DFT results

Compound & Theory & Remark & Result \\
\hline
melt-quenched amorphous GeSbTe (atomic ratio Ge:Sb:Te = 38:22:40) & r²SCAN with HSE06's shift & a learned potential made the glass; this method failed a lab check: Tauc gap, between like materials & calculated E$_g$ (Tauc) 0.323 eV \\
melt-quenched amorphous AgSbTe (atomic ratio Ag:Sb:Te = 9:22:69) & r²SCAN with HSE06's shift & a learned potential made the glass; this method failed a lab check: Tauc gap, between like materials & calculated E$_g$ (Tauc) 0.475 eV \\
amorphous Ge37Sb31Se32 & r²SCAN with HSE06's shift & a learned potential made the glass; this method failed a lab check: Tauc gap, between like materials & calculated E$_g$ (Tauc) 0.401 eV \\
melt-quenched amorphous Hf–Ti–Al–Sc–O (17 at.% Hf, 9 at.% Ti, 6.3 at.% Al, 2.4 at.% Sc and 65.2 at.% O) & r²SCAN with HSE06's shift & a learned potential made the glass & calculated E$_g$ (Tauc) 4.303 eV; real part of the refractive index at 633 nm 2.123 \\